Simulation summary

SrSO$_{3}$ (strontium sulfite) [No. 11], (010) surface plane, slab thickness = 10.5 Å by LDA (remark: doubtful: it includes the strain energy of another functional's geometry) → surface energy γ 0.81 J/m^2
Ti$_{4}$Fe$_{5}$Al [No. 123], V$_{Fe}^{×}$ (next to 6 Fe and 8 Ti), 40-atom host supercell by r2SCAN → maximum host-atom displacement 0.036 angstrom